DFT results

Calculations on Pb$_2$S$_4$SnZn (Pm) with optB88-vdW yield a cell volume per atom of 27.8 A^3/atom.